First-principles data

## NaYCu₂O₄ (sodium yttrium copper oxide) in P4/mmm
r²SCAN results
E_form: -1.9 eV atom⁻¹

## MnPS₄ in C2/m
r2SCAN+rVV10 results
E_form: -0.5 eV atom⁻¹

## weissbergite (thallium antimony sulfide) in P1̄
r2SCAN+rVV10 results
E_form: -0.4 eV atom⁻¹

## LiFe2F6 in P321
HSE06 results
E_form: -2.7 eV atom⁻¹

## Y₆Ni₉Zn₁₄ intermetallic in Fm3̄m
r²SCAN results
E_form: -0.4 eV atom⁻¹

## iron tungstate (FeWO₄) in F4̄3m
PBE results
E_form: -1.8 eV atom⁻¹
experiment: FeWO4 (P2/c): formation enthalpy = -1155 kJ/mol (298 K)

## Sm₇Hg₆Si₂ (samarium mercury silicide) in P2/m
r²SCAN results
E_form: -0.6 eV atom⁻¹

## Ba₃FeS₅ (barium iron sulfide) in I4/mcm
r2SCAN+rVV10 results
E_form: -1.8 eV atom⁻¹

## AsClF6 in P1
rev-vdW-DF2 results
E_form: -1.7 eV atom⁻¹

## Zr₂Mn₃Si (zirconium manganese silicide) in R3̄m
r²SCAN results
E_form: -0.4 eV atom⁻¹

## NiFeF5 in C2/m
r²SCAN results
E_form: -2.4 eV atom⁻¹

## PbGeO₄ in Cmmm
r²SCAN results
E_form: -1.3 eV atom⁻¹